Q: What does DFT (PBE) give for an oxygen-on-nitrogen substitution (ON) (next to 6 Hf) in cubic Hf3NbN4 in Pm-3m, no. 221 (1 out of 16) (remark: doubtful: it includes the strain energy of another functional's geometry)?
A: The substitution energy is -0.85 eV.

Task: estimate the DFT (PBE) result for the (11-20) surface of trigonal Cd3S2Se in P3m1, no. 156 (t_film = 8.5 Å).
Answer: CBM depth below vacuum 4.35 eV

Q: What does PET-MAD-S 1.6 (machine-learned potential) give for monoclinic SbP2 in P2_1/m, no. 11 (remark: doubtful: it includes the strain energy of another functional's geometry)?
A: The enthalpy of formation is 0.25 eV/atom.

Q: What does DFT (PBEsol) give for tetragonal Ti2CdPb in I4/mmm, no. 139?
A: The DOS near EF (about ±0.4 eV) is 0.942 states/eV per atom.

Q: What does rev-vdW-DF2 give for triclinic Te7Se5 in P1, no. 1?
A: The calculated bandgap is 0.00 eV.

Q: What does SevenNet-0 (machine-learned potential) give for tetragonal Ni2ZnGa in P4/mmm, no. 123 (remark: doubtful: it relaxed to a cell whose proportions differ from the given one's by over 8%)?
A: The frequency of the lowest Γ-point optical mode (negative values denote imaginary frequencies) is 117.3 1/cm.

Q: What does DFT (PBE) give for a neutral Sc vacancy in Sc2O2S in P63/mmc (30-atom cell)?
A: The maximum spin magnetic moment on a single atom is 0.195 Bohr magnetons.

Q: What does DFT-LDA give for the (100) surface of orthorhombic In3P2As in Imm2, no. 44 (t_film = 8.3 Å)?
A: The CBM depth below vacuum is 4.19 eV.

Q: What does SevenNet-0 (machine-learned potential) give for tetragonal LaBi3Sc2Al2O12 in P-4, no. 81 (remark: doubtful: the cell and its end members may not have kept one structure)?
A: The energy relative to the composition-weighted average of La2ScAlO6 and Bi2ScAlO6 in their I4/m forms is 3.875 meV atom⁻¹.

Q: What does SevenNet-l3i5 (machine-learned potential) give for Pb substituting for Sc in ScTiN2 in P4/mmm (1 in 8)?
A: The substitution energy is 8.01 eV.

Task: estimate the DFT (PBEsol) result for hexagonal Y4AsPS3 in P-6m2, no. 187.
Answer: enthalpy of formation -1.65 eV/atom

Q: What does DFT (PBEsol) give for tetragonal Nb2ZrTiO8 in I4/mmm, no. 139 (remark: doubtful)?
A: The DOS near EF (about ±0.4 eV) is 0.603 states/eV per atom and the spin polarisation of the electronic states near the Fermi level is 20.36 %.

Q: What does DFT (PBEsol) give for the (11-20) surface of VN in P63mc (5.9 Å film)?
A: The mean nearest-neighbour (NN) spacing is 1.831 Å, the slab thickness between the outermost nuclei is 4.595 Å and the min. internuclear distance is 1.790 Å.

Task: estimate the DFT (r2SCAN) result for the (10-10) surface of hcp metallic silver (t_film = 14.9 Å) (remark: doubtful).
Answer: DOS near EF (about ±0.2 eV) 0.253 states/eV per atom

Task: estimate the PET-OMat-S (machine-learned potential) result for the (001) surface of orthorhombic Pd2Ni3 in Immm, no. 71 (t_film = 13.3 Å).
Answer: surface energy γ 1.60 J m⁻²

Q: What does DFT (r2SCAN) give for SnGe2N4 in Pm?
A: The mean clamped-ion dielectric constant is 5.325 and the directionally averaged long-wavelength refractive index is 2.308.

Task: estimate the PBE+U result for tetragonal H4Pb2CuO4Br2 in P4mm, no. 99.
Answer: volume per atom 16.3 Å³ per atom

Task: estimate the PET-OMAD-S (machine-learned potential) result for tetragonal Zn2BVAs4 in I-4, no. 82 (remark: doubtful: the cell is unstable against strain in DFT).
Answer: incompressibility 80 GPa

Q: What does PBE+D3(BJ) give for the (110) surface of zincblende gallium(III) antimonide (t_film = 8.8 Å)?
A: The ionization potential is 4.54 eV.
Experimentally, it has an ionisation energy of 4.79 eV (single crystal, (110) face, 1x1 surface).

Q: What does DFT (PBEsol) give for monoclinic SnGe2Si11C2 in Cm, no. 8?
A: The density ρ is 3.402 g/cm^3, the mean nearest-neighbour (NN) spacing is 2.158 Å, the lattice parameter a is 25.48 Å, the length of lattice vector b is 3.647 Å, the lattice parameter c is 6.475 Å and the conventional unit cell angle β is 104.4 degrees.

Q: What does AM05 give for a neutral hydrogen interstitial defect (H_i) in tetragonal ordered Hf0.75Zr0.25O2 in I-42m, no. 121 (24-site supercell) (remark: doubtful)?
A: The total spin magnetic moment of the cell is 0.204 Bohr magnetons and the maximum spin magnetic moment on a single atom is 0.034 Bohr magnetons.

Task: estimate the DFT (PBE) result for hexagonal Zr2AlN in P6_3/mmc, no. 194.
Answer: lattice parameter a 3.253 Å and lattice parameter c 14.41 Å

Q: What does DFT (PBE) give for the (0001) surface of β-trigermanium tetranitride in P6_3/m, no. 176 (t_film = 4.7 Å)?
A: The CBM depth below vacuum is 5.77 eV.

Q: What does DFT-LDA give for the (11-20) surface of PdNiAl3 in P3m1 (4.1 Å film)?
A: The workfunction is 4.84 eV.